Q: What does DFT (PBEsol) give for pyrite-type palladium diarsenide?
A: The maximum zone-centre vibrational frequency of the computational cell is 259.0 cm^-1, the VRH Poisson's ratio is 0.306, the polycrystalline longitudinal sound velocity is 5.106 km/s, the aggregate shear-wave velocity VS is 2.699 km/s and the elastic Debye temperature θD is 343.6 K.

Q: What does MACE-MPA-0 (machine-learned potential) give for tetragonal Au2PdZn (P4/mmm)?
A: The formation energy from the elements is -0.19 eV atom⁻¹.

Q: What does MACE-MPA-0 (machine-learned potential) give for LuZrTi2P2 (I4mm) (-0.75% biaxial strain in the (001) plane)?
A: The cell volume per atom is 17.0 Å^3/atom.

Task: estimate the HSE03 result for trigonal Cd2HgSSe2 (P3m1).
Answer: cell volume per atom 28.0 Å^3/atom

Task: estimate the mBEEF result for monoclinic MgAgAl4 (C2/m) (+1.6% isotropic strain within the (001) plane).
Answer: density of states N(E) averaged over approximately EF ± 0.2 eV 0.343 states/eV per atom and mean in-plane stress σ∥ (positive = tensile) 0.761 GPa

Task: estimate the MACE-MPA-0 (machine-learned potential) result for cubic zinc metasilicate (Pm-3m).
Answer: bulk modulus B0 218 GPa
In experiments on ZnSiO3 (clinopyroxene P21/c), the bulk modulus is 68 GPa (high-pressure phase).

Task: estimate the DFT (r2SCAN) result for Pb2Cd2S3Se (R-3m).
Answer: calculated lowest direct band-gap energy E_dir 1.172 eV

Task: estimate the DFT (PBEsol) result for Zr2Ag2AlGa (P-6m2) (remark: doubtful: it relaxed to a cell whose proportions differ from the given one's by over 8%).
Answer: calculated band gap 0.00 eV

Q: What does hybrid DFT (HSE06) give for rhombohedral MgCd4S2Te3 (R3m)?
A: The formation energy from the elements is -0.73 eV atom⁻¹.

Task: estimate the r2SCAN+D4 result for monoclinic K2InI5 (C2) (remark: without LO-TO splitting).
Answer: highest-frequency Γ mode without LO–TO splitting 176 cm^-1

Task: estimate the DFT (r2SCAN) result for cubic TiRuNiAl (F-43m).
Answer: length of lattice vector a 5.959 Å, ρ_calc 7.366 g/cm3 and average distance from each atom to its closest neighbor 2.580 Å

Q: What does hybrid DFT (HSE06) give for monoclinic lutetium niobate (P2/c)?
A: The calculated lowest direct band-gap energy E_dir is 5.230 eV.

Q: What does DFT-LDA give for monoclinic SiSSe (C2/m) (at a pressure of 4 GPa) (remark: doubtful: it relaxed to a cell whose proportions differ from the given one's by over 8%)?
A: The cell volume per atom is 21.0 Å^3/atom.

Task: estimate the DFT (r2SCAN) result for tetragonal Al2GeS (I-42d).
Answer: formation energy from the elements -0.52 eV atom⁻¹

Q: What does vdW-DF3-opt2 give for tetragonal ordered Sn0.375Si0.625 (I-42m)?
A: The orientationally averaged effective hole mass (harmonic average) is 0.121 m_e.

Q: What does hybrid DFT (HSE06) give for monoclinic CdHgZn2Te2Se2 (P2)?
A: The ρ_calc is 6.138 g/cm3, the average distance from each atom to its closest neighbor is 2.594 Å, the length of lattice vector a is 6.127 Å, the b lattice parameter is 6.104 Å, the cell length c is 6.199 Å and the conventional unit cell angle β is 90.11 degrees.

Q: What does r2SCAN+D3(BJ) give for rhombohedral Be2Zn3SSe4 (R3m)?
A: The mean high-frequency relative permittivity is 5.850, the direction-averaged n(0) is 2.419 and the linear birefringence (e-ray index minus o-ray index) is 0.015.

Task: estimate the SCAN result for trigonal InSnO3 (P-31m).
Answer: orientationally averaged effective hole mass (harmonic average) 0.823 m_e

Q: What does DFT (r2SCAN) give for BaMgIn2Ge (Imm2)?
A: The cell volume per atom is 27.5 Å^3/atom.

Task: estimate the SevenNet-l3i5 (machine-learned potential) result for orthorhombic PtCd5 (Cmmm) (lattice parameters set to PtAu5 values) (remark: without LO-TO splitting).
Answer: highest-frequency Γ mode without LO–TO splitting 186 cm^-1

Q: What does SevenNet-0 (machine-learned potential) give for monoclinic Ba3CoO6 (C2/m) (remark: without LO-TO splitting)?
A: The highest-frequency Γ mode without LO–TO splitting is 544 cm^-1.

Q: What does DFT (PBEsol) give for tetragonal magnesium indium telluride (P-42m) (remark: without LO-TO splitting)?
A: The highest-frequency Γ mode without LO–TO splitting is 263 cm^-1.

Q: What does PET-OMat-S+D3(BJ) (machine-learned potential) give for Li12Sb3As (Pm-3m)?
A: The polycrystalline shear modulus in the Voigt-Reuss-Hill approximation is 31.90 GPa, the Hill Young's modulus EH is 74.99 GPa, the maximum zone-centre vibrational frequency of the computational cell is 443.5 cm^-1, the ΔE_mix vs. Fm-3m Li3Sb and Fm-3m Li3As is 8.565 meV/atom, the VRH Poisson's ratio is 0.176 and the polycrystalline longitudinal sound velocity is 4.779 km/s.

Task: estimate the DFT (PBEsol) result for Sc4CuPd3 (P4/mmm).
Answer: intrinsic resistivity at 300 K 16.6 μΩ cm

Q: What does MS2 give for rhombohedral LaSbO3 (R3m)?
A: The calculated band gap is 3.78 eV.

Task: estimate the DFT-LDA result for tetragonal ordered Sc0.6Al0.4N (I4/mmm).
Answer: formation energy from the elements -1.90 eV atom⁻¹

Task: estimate the optPBE-vdW result for cubic manganese aluminum (Pm-3m) (+0.8% isotropic strain within the (110) plane).
Answer: cell volume per atom 12.9 Å^3/atom

Q: What does GW (G0W0@HSE06) give for monoclinic Ca4LaB3O10 (Cm) (at a pressure of 5 GPa)?
A: The calculated lowest direct band-gap energy E_dir is 7.167 eV.

Task: estimate the hybrid DFT (HSE06) result for cubic MgGdCu2 (Fm-3m) (remark: without LO-TO splitting).
Answer: highest-frequency Γ mode without LO–TO splitting 212 cm^-1

Q: What does hybrid DFT (HSE06) give for BeGaAlSe4 (I-4) (-1.6% biaxial strain in the (001) plane)?
A: The out-of-plane strain normal to (001) is 1.420 %.

Q: What does PET-OMat-S (machine-learned potential) give for tetragonal Ti8NbVCo2 (I4/mmm) (remark: doubtful: it relaxed to a cell whose proportions differ from the given one's by over 8%)?
A: The aggregate shear-wave velocity VS is 1.878 km/s and the elastic Debye temperature θD is 254.4 K.

Task: estimate the DFT (r2SCAN) result for tetragonal ordered BeS0.5Se0.5 (P-4m2) (uniaxial strain ∥ [110]: -0.8%).
Answer: strain energy per atom 0.387 meV/atom and σ_uniaxial (tensile > 0) -0.913 GPa